Relaxed structures from a DFT study of these cases:
- dimethylbis(methylcyclopentadienyl)hafnium adsorbed on amorphous MoO3 with 4.1 OH per nm² (a model of molybdenum's native oxide)
- the reaction O-H* + Hf(MeCp)2Me2 → O-Hf(MeCp)2Me* + CH4 (Hf(MeCp)2Me2 = dimethylbis(methylcyclopentadienyl)hafnium) on amorphous MoO3 with 4.1 OH per nm² (a model of molybdenum's native oxide)
- the reaction Hf(MeCp)2Me2 → HfC13H17* + CH3* (Hf(MeCp)2Me2 = dimethylbis(methylcyclopentadienyl)hafnium) on amorphous MoO3 with 4.1 OH per nm² (a model of molybdenum's native oxide)
- the reaction Hf(MeCp)2Me2 → Hf(MeCp)2Me* + Me* (Hf(MeCp)2Me2 = dimethylbis(methylcyclopentadienyl)hafnium) on amorphous MoO3 with 4.1 OH per nm² (a model of molybdenum's native oxide)
- the reaction O-H* + Hf(MeCp)2Me2 → O-Hf(MeCp)Me2* + MeCpH (Hf(MeCp)2Me2 = dimethylbis(methylcyclopentadienyl)hafnium) on amorphous MoO3 with 4.1 OH per nm² (a model of molybdenum's native oxide)
- the reaction Hf(MeCp)2Me2 → C14H19Hf* + H* (by C-H scission; Hf(MeCp)2Me2 = dimethylbis(methylcyclopentadienyl)hafnium) on amorphous MoO3 with 4.1 OH per nm² (a model of molybdenum's native oxide)

They can include metastable forms and reference structures, such as a clean host or a free molecule. Learned potentials proposed many of the starting structures, and made any amorphous part.

A slab (C14H26HfMo24O75), relaxed in r2SCAN+rVV10 with the first 43 atoms held:
140
Lattice="13 0 0 -6.5 11.2583 0 0 0 35" pbc="T T F"
O -2.15 4.494 6
O -0.95 9.185 7.228
O 8.567 1.091 7.396
Mo -2.117 4.834 7.626
O -1.539 6.527 7.747
O 6.435 5.624 7.984
O 9.152 5.327 8.115
O -0.499 4.086 8.322
O 10.257 3.019 8.43
O 5.812 8.746 8.506
O 2.169 2.164 8.592
O 3.189 4.625 8.637
Mo -1.074 8.255 8.609
O 0.763 7.199 8.722
Mo 8.962 1.84 8.828
O 2.924 8.847 8.979
O 7.749 3.328 9.081
Mo 7.602 5.463 9.164
O -2.623 8.65 9.317
O 4.824 2.537 9.488
Mo 2.947 3.269 9.6
O 0.022 9.267 9.84
O 9.829 0.616 9.915
O -0.38 1.605 9.936
O 7.693 7.056 9.885
Mo 1.635 8.255 9.87
Mo -0.29 3.282 9.985
O -5.095 9.765 10.029
O 7.378 1.193 10.089
Mo 6.277 8.704 10.109
O -2.503 11.09 10.23
Mo 6.331 2.698 10.397
O 1.331 3.843 10.587
O 6.424 4.612 10.554
O -1.199 6.78 10.633
O 5.244 7.024 10.683
O 5.21 9.742 10.908
Mo -3.538 9.984 10.949
O 9.081 5.018 10.977
O -1.529 3.874 11.064
O 2.178 7.141 11.236
O 3.85 4.557 11.278
O 2.118 9.838 11.312
O 3.028 2.051 11.439
Mo 9.028 0.251 11.62
O 9.067 2.449 11.711
Mo 4.913 5.756 11.889
O -2.721 8.585 11.959
O 5.972 2.441 12.054
Mo 9.664 4.041 12.284
Mo -1.511 7.231 12.258
O 7.099 8.272 12.434
O -4.093 10.895 12.352
O 10.324 0.198 12.666
O 7.531 0.494 12.836
O 0.158 7.733 12.773
O -2.138 5.742 12.925
O 0.829 2.05 12.987
Mo 2.723 1.689 13.117
O 6.101 5.094 13.112
O 3.921 6.674 13.071
Mo 1.955 7.079 13.215
O 11.09 3.113 13.492
O 4.555 0.728 13.553
O 8.603 4.406 13.619
O 3.312 3.061 13.887
O 1.495 5.598 13.865
Mo 6.271 1.144 13.961
Mo -0.527 2.289 14.236
Mo 7.001 8.366 14.166
O -1.923 8.008 14.388
O 2.213 8.215 14.472
O 6.589 2.813 14.619
O 5.603 9.287 14.684
H -2.305 10.686 14.761
O 2.111 0.726 14.853
O 11.95 0.769 14.921
Mo 6.713 4.704 14.926
O 7.024 6.706 14.892
O -4.57 9.091 14.907
H 2.839 9.555 15.047
O 6.533 0.183 15.315
O 3.276 10.391 15.382
O 0.074 3.277 15.483
O -2.498 10.361 15.664
H -0.844 4.748 15.766
O 5.292 4.842 15.779
O -1.602 5.357 15.915
Mo -2.517 8.361 15.97
H 8.416 6.898 16.104
O 7.996 4.638 16.226
O -3.643 6.821 16.349
Mo 4.837 10.493 16.322
Mo -4.406 11.018 16.369
O 10.249 2.952 16.514
O -6.148 10.704 16.621
Mo 9.897 4.62 16.744
O -1.228 8.134 17.001
H 10.677 1.509 17.124
H 5.182 2.059 17.247
H 7.709 1.088 17.287
O 4.786 9.149 17.312
O -3.777 9.352 17.41
H 1.179 10.024 17.369
O 10.886 0.588 17.462
O 2.527 0.863 17.556
H -1.287 10.938 17.624
C 7.321 1.892 17.894
C 5.995 2.401 17.872
H -3.264 9.578 18.21
O 10.03 4.899 18.391
H 4.773 5.224 18.401
H 1.34 8.62 18.416
C 1.256 9.71 18.411
C -1.137 10.693 18.664
C 5.9 3.463 18.808
H 3.786 3.812 18.761
H 2.182 10.113 18.828
C 8.044 2.632 18.859
C 4.708 4.33 19.028
H 9.07 2.468 19.148
C 0.056 10.142 19.191
C 7.164 3.581 19.43
H 3.489 0.141 19.664
C -2.048 10.915 19.733
Hf 6.344 1.246 20.067
H 4.635 4.656 20.065
H 7.414 4.275 20.22
C -0.127 10.022 20.593
C -1.416 10.486 20.924
H 8.952 0.477 21.002
H 3.988 2.429 21.173
H 0.607 9.639 21.285
C 8.117 1.055 21.415
C 5.01 2.275 21.534
H 8.511 2.043 21.675
H 5.404 3.257 21.816
H -1.838 10.541 21.916
H 7.821 0.561 22.347
H 4.936 1.676 22.448

A slab (C14H26HfMo24O75), relaxed in r2SCAN+rVV10 with the first 43 atoms held:
140
Lattice="13 0 0 -6.5 11.2583 0 0 0 35" pbc="T T F"
O -2.15 4.494 6
O -0.95 9.185 7.228
O 8.567 1.091 7.396
Mo -2.117 4.834 7.626
O -1.539 6.527 7.747
O 6.435 5.624 7.984
O 9.152 5.327 8.115
O -0.499 4.086 8.322
O 10.257 3.019 8.43
O 5.812 8.746 8.506
O 2.169 2.164 8.592
O 3.189 4.625 8.637
Mo -1.074 8.255 8.609
O 0.763 7.199 8.722
Mo 8.962 1.84 8.828
O 2.924 8.847 8.979
O 7.749 3.328 9.081
Mo 7.602 5.463 9.164
O -2.623 8.65 9.317
O 4.824 2.537 9.488
Mo 2.947 3.269 9.6
O 0.022 9.267 9.84
O 9.829 0.616 9.915
O -0.38 1.605 9.936
O 7.693 7.056 9.885
Mo 1.635 8.255 9.87
Mo -0.29 3.282 9.985
O -5.095 9.765 10.029
O 7.378 1.193 10.089
Mo 6.277 8.704 10.109
O -2.503 11.09 10.23
Mo 6.331 2.698 10.397
O 1.331 3.843 10.587
O 6.424 4.612 10.554
O -1.199 6.78 10.633
O 5.244 7.024 10.683
O 5.21 9.742 10.908
Mo -3.538 9.984 10.949
O 9.081 5.018 10.977
O -1.529 3.874 11.064
O 2.178 7.141 11.236
O 3.85 4.557 11.278
O 2.118 9.838 11.312
O 3.01 2.046 11.395
Mo 9.037 0.25 11.629
O 9.106 2.441 11.679
Mo 4.902 5.765 11.9
O -2.704 8.586 12.005
O 5.999 2.452 12.06
Mo 9.68 4.035 12.264
Mo -1.515 7.211 12.262
O -4.111 10.894 12.336
O 7.195 8.259 12.381
O 10.344 0.183 12.668
O 0.137 7.74 12.779
O 7.588 0.537 12.89
O -2.121 5.696 12.92
O 0.813 1.93 13.007
Mo 2.771 1.712 13.085
O 6.095 5.187 13.118
O 3.882 6.687 13.09
Mo 1.954 7.066 13.215
O 4.541 0.838 13.455
O 11.095 3.013 13.515
O 8.595 4.364 13.589
O 3.231 3.158 13.815
O 1.45 5.584 13.827
Mo 6.251 1.2 13.935
Mo 7.088 8.369 14.103
Mo -0.536 2.161 14.23
O -1.933 7.812 14.542
O 2.158 8.191 14.505
O 6.551 2.805 14.63
O 5.65 9.21 14.66
O -4.554 9.342 14.816
O 2.297 0.756 14.874
Mo 6.818 4.786 14.932
O 7.256 6.722 14.887
O 12.003 0.606 14.95
H 2.775 9.382 15.124
O 6.343 0.176 15.32
O 0.112 3.148 15.462
O 3.252 10.208 15.502
H -1.431 10.613 15.657
H -0.826 4.579 15.837
O 5.466 4.891 15.901
O -2.269 10.139 15.941
O -1.559 5.177 16.093
H 8.599 6.749 16.134
O 8.193 4.455 16.239
Mo -2.319 8.168 16.184
Mo -4.288 10.771 16.151
H 3.839 2.468 16.268
Mo 4.862 10.387 16.283
H 2.06 2.572 16.397
O -3.545 6.718 16.606
O 10.378 2.707 16.656
O -5.94 10.684 16.681
C 2.979 2.336 16.923
Mo 9.935 4.378 16.88
H 5.9 1.768 17.114
O -0.954 7.89 17.105
H 10.756 1.404 17.164
O 5.045 9.044 17.274
O 2.939 0.966 17.419
O -3.763 9.156 17.417
O 11.013 0.444 17.48
H 0.182 10.437 17.749
H 3.071 3.023 17.768
H -4.453 8.595 17.789
H 0.319 1.884 17.917
C 5.842 1.826 18.191
H 0.783 3.531 18.377
O 9.922 4.627 18.548
H 5.01 3.865 18.553
H 1.595 11.067 18.58
C 0.531 10.84 18.699
C 0.447 2.567 18.758
C 5.371 2.929 18.951
C 6.306 0.828 19.078
H -1.791 9.759 19.059
H -0.544 2.717 19.196
Hf 3.757 1.105 19.419
H 0.438 10.068 19.462
C 1.364 2.012 19.795
H -5.682 11.119 19.806
H -3.324 9.634 19.924
C -2.396 10.204 19.853
C 1.392 0.669 20.239
C 5.53 2.607 20.316
C 6.076 1.305 20.395
H 2.501 3.789 20.5
C 2.292 2.733 20.586
H -1.846 10.049 20.788
H 5.281 3.246 21.148
C 2.265 0.575 21.349
H 6.308 0.766 21.302
C 2.828 1.847 21.567
H -4.02 10.94 21.912
H 3.525 2.106 22.348

A slab (C14H26HfMo24O75), relaxed in r2SCAN+rVV10 with the first 43 atoms held:
140
Lattice="13 0 0 -6.5 11.2583 0 0 0 35" pbc="T T F"
O -2.15 4.494 6
O -0.95 9.185 7.228
O 8.567 1.091 7.396
Mo -2.117 4.834 7.626
O -1.539 6.527 7.747
O 6.435 5.624 7.984
O 9.152 5.327 8.115
O -0.499 4.086 8.322
O 10.257 3.019 8.43
O 5.812 8.746 8.506
O 2.169 2.164 8.592
O 3.189 4.625 8.637
Mo -1.074 8.255 8.609
O 0.763 7.199 8.722
Mo 8.962 1.84 8.828
O 2.924 8.847 8.979
O 7.749 3.328 9.081
Mo 7.602 5.463 9.164
O -2.623 8.65 9.317
O 4.824 2.537 9.488
Mo 2.947 3.269 9.6
O 0.022 9.267 9.84
O 9.829 0.616 9.915
O -0.38 1.605 9.936
O 7.693 7.056 9.885
Mo 1.635 8.255 9.87
Mo -0.29 3.282 9.985
O -5.095 9.765 10.029
O 7.378 1.193 10.089
Mo 6.277 8.704 10.109
O -2.503 11.09 10.23
Mo 6.331 2.698 10.397
O 1.331 3.843 10.587
O 6.424 4.612 10.554
O -1.199 6.78 10.633
O 5.244 7.024 10.683
O 5.21 9.742 10.908
Mo -3.538 9.984 10.949
O 9.081 5.018 10.977
O -1.529 3.874 11.064
O 2.178 7.141 11.236
O 3.85 4.557 11.278
O 2.118 9.838 11.312
O 3.044 2.054 11.459
Mo 9.026 0.251 11.62
O 9.081 2.451 11.707
Mo 4.911 5.76 11.885
O -2.715 8.589 11.969
O 5.972 2.44 12.055
Mo 9.679 4.041 12.276
Mo -1.505 7.24 12.258
O 7.108 8.237 12.342
O -4.087 10.902 12.347
O 10.335 0.202 12.65
O 7.541 0.507 12.85
O 0.167 7.738 12.764
O -2.14 5.76 12.94
O 0.857 2.06 13.002
Mo 2.752 1.687 13.138
O 6.114 5.109 13.102
O 3.919 6.669 13.073
Mo 1.95 7.057 13.215
O 11.115 3.128 13.504
O 4.569 0.716 13.605
O 8.615 4.399 13.612
O 1.479 5.566 13.833
O 3.342 3.066 13.897
Mo 6.288 1.159 13.986
Mo 7.042 8.367 14.075
Mo -0.506 2.288 14.238
O -1.861 8.048 14.423
O 2.193 8.169 14.495
O 6.587 2.845 14.619
O 5.628 9.274 14.594
O -4.531 9.143 14.704
O 7.126 6.711 14.85
O 2.127 0.743 14.893
O 11.967 0.751 14.882
Mo 6.754 4.74 14.902
H -2.26 10.737 14.92
H 2.795 9.542 14.983
O 3.266 10.388 15.244
O 6.578 0.228 15.349
O 0.087 3.239 15.519
O 5.348 4.892 15.782
O -2.489 10.377 15.802
H -0.762 4.679 15.901
H 8.51 6.867 16.001
Mo -2.45 8.374 16.013
O -1.496 5.314 16.076
O 8.036 4.627 16.202
Mo 4.811 10.444 16.206
O -3.561 6.792 16.299
Mo -4.432 11.007 16.394
O 10.219 2.939 16.548
O 6.833 10.62 16.595
Mo 9.927 4.616 16.773
O -1.164 8.122 17.039
H 10.667 1.434 17.114
O 4.713 9.075 17.157
O -3.881 9.246 17.298
O 10.883 0.505 17.401
O 2.403 0.83 17.625
H 6.948 6.777 17.645
H -4.588 8.682 17.698
H 3.971 5.966 17.781
H 4.188 3.676 17.9
H 6.875 4.322 18.315
H 6.721 8.441 18.268
O 9.921 4.859 18.436
H 3.281 7.449 18.448
C 6.996 7.417 18.531
C 3.682 6.468 18.713
H 4.327 2.308 19.002
C 4.161 3.387 18.952
H 7.999 7.354 18.967
H 2.856 5.886 19.136
H 3.156 3.579 19.326
C 6.504 4.43 19.323
H 6.711 10.353 19.44
H 4.154 9.547 19.672
C 5.2 4.094 19.753
Hf 5.473 6.631 20.035
C 7.246 4.906 20.433
H 8.275 5.229 20.41
H -5.054 9.484 20.366
C 6.963 9.953 20.424
C 4.566 8.975 20.491
C 5.913 9.013 20.915
C 5.125 4.421 21.132
H -5.952 10.805 21.104
H 2.81 7.812 21.21
C 3.855 8.062 21.305
C 6.396 4.89 21.555
H 4.255 4.285 21.758
C 6.043 8.078 21.974
C 4.765 7.512 22.231
H 6.951 7.873 22.522
H 6.657 5.201 22.554
H 4.535 6.783 22.992

A slab (C14H26HfMo24O75), relaxed in r2SCAN+rVV10 with the first 43 atoms held:
140
Lattice="13 0 0 -6.5 11.2583 0 0 0 35" pbc="T T F"
O -2.15 4.494 6
O -0.95 9.185 7.228
O 8.567 1.091 7.396
Mo -2.117 4.834 7.626
O -1.539 6.527 7.747
O 6.435 5.624 7.984
O 9.152 5.327 8.115
O -0.499 4.086 8.322
O 10.257 3.019 8.43
O 5.812 8.746 8.506
O 2.169 2.164 8.592
O 3.189 4.625 8.637
Mo -1.074 8.255 8.609
O 0.763 7.199 8.722
Mo 8.962 1.84 8.828
O 2.924 8.847 8.979
O 7.749 3.328 9.081
Mo 7.602 5.463 9.164
O -2.623 8.65 9.317
O 4.824 2.537 9.488
Mo 2.947 3.269 9.6
O 0.022 9.267 9.84
O 9.829 0.616 9.915
O -0.38 1.605 9.936
O 7.693 7.056 9.885
Mo 1.635 8.255 9.87
Mo -0.29 3.282 9.985
O -5.095 9.765 10.029
O 7.378 1.193 10.089
Mo 6.277 8.704 10.109
O -2.503 11.09 10.23
Mo 6.331 2.698 10.397
O 1.331 3.843 10.587
O 6.424 4.612 10.554
O -1.199 6.78 10.633
O 5.244 7.024 10.683
O 5.21 9.742 10.908
Mo -3.538 9.984 10.949
O 9.081 5.018 10.977
O -1.529 3.874 11.064
O 2.178 7.141 11.236
O 3.85 4.557 11.278
O 2.118 9.838 11.312
O 3.027 2.048 11.451
Mo 8.967 0.265 11.644
O 9.066 2.494 11.729
Mo 4.944 5.736 11.874
O 5.909 2.455 12.032
O -2.707 8.602 11.975
Mo 9.716 4.057 12.259
Mo -1.478 7.248 12.257
O -4.119 10.885 12.352
O 7.049 8.154 12.478
O 10.272 0.237 12.688
O 7.501 0.607 12.788
O 0.185 7.747 12.774
O -2.053 5.747 12.931
O 0.807 1.999 12.978
Mo 2.685 1.636 13.103
O 6.161 5.054 13.073
O 3.95 6.64 13.074
Mo 1.985 7.057 13.203
O 11.114 3.088 13.506
O 4.509 0.623 13.584
O 8.728 4.528 13.633
O 1.498 5.572 13.824
O 3.28 2.966 13.947
Mo 6.197 0.932 14.118
Mo 6.962 8.237 14.209
Mo -0.538 2.223 14.251
O 7.025 2.684 14.44
O -1.898 7.978 14.426
O 2.222 8.171 14.486
O 5.55 9.165 14.723
Mo 6.865 4.468 14.779
H -2.382 10.58 14.772
O 2.037 0.636 14.85
O 11.93 0.699 14.923
O 7.021 6.6 14.948
O -4.593 8.991 14.914
H 2.765 9.527 15.011
O 0.139 10.821 14.982
O 3.219 10.353 15.366
O 0.097 3.195 15.5
O 5.421 4.489 15.636
O -2.565 10.28 15.686
H -0.772 4.711 15.799
O -1.511 5.332 15.992
H 8.425 6.741 15.988
Mo -2.554 8.285 15.986
H 4.431 2.153 16.133
C 5.352 1.584 16.208
O 8.082 4.494 16.195
O -3.644 6.717 16.306
Mo 4.784 10.376 16.295
Mo -4.491 10.91 16.339
O 10.345 2.898 16.457
H 5.224 0.586 16.648
H 6.191 2.185 16.587
O 6.789 10.549 16.611
H 8.289 1.581 16.666
Mo 9.947 4.553 16.704
H 10.804 1.425 17.105
O -1.291 8.125 17.075
H 0.962 10.345 17.182
O 4.657 9.063 17.324
O -3.868 9.239 17.407
O 10.945 0.503 17.451
O 2.401 0.762 17.545
C 8.107 1.167 17.647
H 6.294 5.228 17.79
H 3.945 3.833 17.875
C 1.177 11.105 17.919
H -3.385 9.485 18.213
O 9.95 4.762 18.379
H -1.512 10.047 18.582
Hf 5.878 1.446 18.709
C 4.39 3.455 18.785
C 6.452 5.038 18.849
C 8.269 1.843 18.872
H 8.611 2.859 19.006
H 7.518 4.903 19.029
H -2.849 11.089 19.205
C 5.635 3.883 19.324
C -1.782 10.864 19.26
C 1.13 10.929 19.322
H 6.141 5.938 19.388
H 2.894 1.98 19.495
H 0.276 8.965 19.482
C 3.827 2.493 19.652
C 7.948 0.921 19.91
C 0.937 9.635 20.031
H 1.906 9.136 20.12
H -1.575 10.51 20.273
C 5.84 3.146 20.518
C 4.731 2.29 20.721
H 8.017 1.112 20.97
H 0.543 9.775 21.038
H 6.695 3.249 21.17
H 4.6 1.598 21.539

A slab (C14H26HfMo24O75), relaxed in r2SCAN+rVV10 with the first 43 atoms held:
140
Lattice="13 0 0 -6.5 11.2583 0 0 0 35" pbc="T T F"
O -2.15 4.494 6
O -0.95 9.185 7.228
O 8.567 1.091 7.396
Mo -2.117 4.834 7.626
O -1.539 6.527 7.747
O 6.435 5.624 7.984
O 9.152 5.327 8.115
O -0.499 4.086 8.322
O 10.257 3.019 8.43
O 5.812 8.746 8.506
O 2.169 2.164 8.592
O 3.189 4.625 8.637
Mo -1.074 8.255 8.609
O 0.763 7.199 8.722
Mo 8.962 1.84 8.828
O 2.924 8.847 8.979
O 7.749 3.328 9.081
Mo 7.602 5.463 9.164
O -2.623 8.65 9.317
O 4.824 2.537 9.488
Mo 2.947 3.269 9.6
O 0.022 9.267 9.84
O 9.829 0.616 9.915
O -0.38 1.605 9.936
O 7.693 7.056 9.885
Mo 1.635 8.255 9.87
Mo -0.29 3.282 9.985
O -5.095 9.765 10.029
O 7.378 1.193 10.089
Mo 6.277 8.704 10.109
O -2.503 11.09 10.23
Mo 6.331 2.698 10.397
O 1.331 3.843 10.587
O 6.424 4.612 10.554
O -1.199 6.78 10.633
O 5.244 7.024 10.683
O 5.21 9.742 10.908
Mo -3.538 9.984 10.949
O 9.081 5.018 10.977
O -1.529 3.874 11.064
O 2.178 7.141 11.236
O 3.85 4.557 11.278
O 2.118 9.838 11.312
O 3.045 2.054 11.449
Mo 9.02 0.251 11.619
O 9.069 2.454 11.699
Mo 4.91 5.761 11.885
O -2.708 8.592 11.977
O 5.967 2.44 12.054
Mo 9.676 4.037 12.274
Mo -1.507 7.233 12.259
O -4.085 10.9 12.348
O 7.135 8.269 12.354
O 10.322 0.205 12.66
O 7.534 0.507 12.843
O 0.16 7.73 12.779
O -2.139 5.747 12.933
O 0.848 2.023 12.996
Mo 2.754 1.696 13.129
O 6.143 5.138 13.079
O 3.913 6.659 13.082
Mo 1.945 7.034 13.216
O 11.091 3.087 13.485
O 4.553 0.735 13.613
O 8.615 4.396 13.618
O 1.471 5.531 13.799
O 3.313 3.091 13.882
Mo 6.283 1.16 13.986
Mo 7.072 8.379 14.088
Mo -0.53 2.246 14.22
O -1.896 8.014 14.452
O 2.189 8.113 14.527
O 6.589 2.837 14.618
O 5.655 9.266 14.625
O -4.513 9.154 14.753
O 11.95 0.716 14.899
O 2.14 0.767 14.9
Mo 6.769 4.743 14.88
O 7.17 6.72 14.855
H -2.258 10.728 14.936
H 2.824 9.458 15.037
O 6.568 0.213 15.34
O 3.283 10.302 15.329
O 0.052 3.218 15.484
O 5.328 4.917 15.7
O -2.486 10.378 15.821
H -0.813 4.721 15.875
H 8.497 6.86 15.946
O -1.593 5.308 15.995
Mo -2.48 8.366 16.035
O 8.023 4.616 16.225
Mo 4.842 10.426 16.256
O -3.629 6.84 16.396
Mo -4.403 11.064 16.412
H 3.265 5.904 16.487
O 10.21 2.908 16.614
O -6.13 10.681 16.624
Mo 9.888 4.587 16.798
H 10.638 1.41 17.148
H 2.545 3.394 17.129
C 2.425 5.621 17.104
O -1.199 8.115 17.068
O 4.852 9.052 17.212
O 10.884 0.484 17.431
C 2.051 4.301 17.445
O -3.857 9.316 17.372
O 2.456 0.912 17.619
H 1.504 7.58 17.635
C 1.493 6.504 17.704
H 4.957 3.901 17.764
H 5.909 6.527 17.8
H -4.545 8.797 17.803
H -0.45 2.723 18.033
C 0.9 4.357 18.271
C 0.567 5.729 18.431
O 9.94 4.877 18.451
C 0.148 3.193 18.822
C 4.86 4.124 18.815
H 7.27 6.041 18.825
C 6.215 6.339 18.832
H -0.258 6.104 19.017
H 3.718 8.062 19.107
H 0.818 2.42 19.204
H 6.129 7.277 19.383
C 5.382 5.27 19.461
Hf 2.833 5.41 19.543
H 3.658 2.408 19.571
H -0.528 3.498 19.619
C 4.17 3.339 19.77
C 3.192 7.589 19.943
H 2.22 8.086 20.042
C 5.013 5.181 20.828
H 3.765 7.777 20.854
C 4.285 3.988 21.022
C 1.528 5.075 21.338
H 0.594 5.64 21.285
H 1.268 4.021 21.482
H 5.246 5.913 21.586
H 3.862 3.648 21.953
H 2.067 5.399 22.235

A slab (C14H26HfMo24O75), relaxed in r2SCAN+rVV10 with the first 43 atoms held:
140
Lattice="13 0 0 -6.5 11.2583 0 0 0 35" pbc="T T F"
O -2.151 4.494 6
O -0.95 9.185 7.228
O 8.567 1.091 7.396
Mo -2.117 4.834 7.626
O -1.539 6.527 7.747
O 6.435 5.624 7.984
O 9.152 5.327 8.115
O -0.499 4.087 8.322
O 10.257 3.019 8.429
O 5.813 8.746 8.506
O 2.169 2.164 8.592
O 3.189 4.625 8.637
Mo -1.074 8.255 8.609
O 0.763 7.199 8.722
Mo 8.963 1.84 8.828
O 2.924 8.847 8.979
O 7.749 3.328 9.081
Mo 7.602 5.463 9.164
O -2.623 8.65 9.317
O 4.824 2.537 9.488
Mo 2.947 3.269 9.6
O 0.022 9.267 9.84
O 9.829 0.616 9.915
O -0.38 1.605 9.936
O 7.693 7.056 9.885
Mo 1.635 8.255 9.87
Mo -0.291 3.282 9.985
O -5.095 9.765 10.029
O 7.378 1.193 10.089
Mo 6.277 8.704 10.109
O -2.503 11.09 10.23
Mo 6.331 2.698 10.397
O 1.331 3.843 10.587
O 6.424 4.612 10.554
O -1.199 6.78 10.633
O 5.244 7.024 10.683
O 5.21 9.742 10.908
Mo -3.538 9.984 10.949
O 9.081 5.018 10.977
O -1.529 3.874 11.064
O 2.178 7.141 11.236
O 3.85 4.557 11.278
O 2.118 9.838 11.312
O 3.032 2.05 11.439
Mo 9.018 0.253 11.621
O 9.061 2.438 11.653
Mo 4.909 5.762 11.89
O -2.674 8.614 11.996
O 5.967 2.445 12.055
Mo 9.672 4.008 12.255
Mo -1.502 7.239 12.256
O 7.231 8.304 12.34
O -4.083 10.899 12.348
O 10.318 0.209 12.664
O 7.533 0.525 12.849
O 0.147 7.739 12.782
O 0.825 2.005 12.995
O -2.157 5.762 12.977
Mo 2.721 1.706 13.119
O 6.125 5.167 13.086
O 3.906 6.678 13.084
Mo 1.965 7.047 13.215
O 11.081 3.06 13.46
O 4.547 0.752 13.618
O 8.58 4.354 13.565
O 1.463 5.558 13.809
O 3.284 3.102 13.865
Mo 6.273 1.188 13.982
Mo 7.153 8.398 14.076
Mo -0.543 2.238 14.249
O -1.919 8.009 14.52
O 2.163 8.151 14.513
O 6.539 2.867 14.628
O 5.72 9.285 14.575
H -2.331 5.377 14.78
O 7.252 6.739 14.819
O -4.454 9.171 14.798
O 2.108 0.777 14.884
Mo 6.814 4.763 14.913
H -2.274 10.823 14.944
O 11.904 0.741 14.995
H 2.823 9.478 15.028
O 6.573 0.259 15.347
O 3.313 10.302 15.324
O 0.056 3.214 15.478
O -2.308 4.811 15.572
O 5.402 5.005 15.782
O -2.483 10.478 15.838
H 8.637 6.851 16.024
Mo -2.476 8.468 16.091
O 8.069 4.635 16.151
Mo 4.878 10.336 16.253
Mo -4.413 11.131 16.43
O -3.57 6.969 16.589
O -6.12 10.637 16.635
O -1.172 8.238 17.114
O 4.858 8.876 17.074
Mo 9.92 4.415 17.193
O 10.363 2.785 17.346
H 10.762 1.21 17.461
H 6.633 2.886 17.527
O -3.802 9.463 17.455
O 10.924 0.239 17.59
O 2.366 1.038 17.598
H 6.972 7.13 17.615
H -0.583 5.14 17.756
H -4.497 8.96 17.905
H 4.618 4.529 18.152
C -1.514 5.301 18.3
H -1.696 6.367 18.425
C 6.262 3.083 18.522
O 8.778 4.642 18.58
C 6.956 7.174 18.694
C 5.208 3.961 18.854
H 4.791 6.933 19.116
H 7.618 0.588 19.297
H 8.794 1.891 19.3
H -1.493 4.806 19.273
H -3.893 7.381 19.281
C 5.797 7.044 19.491
C 8.068 7.32 19.569
C 6.773 2.506 19.71
C 7.893 1.521 19.793
Hf 7.23 5.003 19.836
C 5.055 3.931 20.264
H 8.141 1.292 20.829
C 6.018 3.034 20.786
H 4.319 4.477 20.834
C 6.175 7.086 20.854
C 7.583 7.263 20.892
H 8.703 3.511 21.732
C 8.405 4.563 21.697
H 9.32 5.165 21.691
H 4.26 6.72 21.748
H 6.167 2.795 21.828
H 8.179 7.334 21.788
C 5.262 7.038 22.036
H 5.174 8.029 22.487
H 7.891 4.781 22.639
H 5.63 6.36 22.809
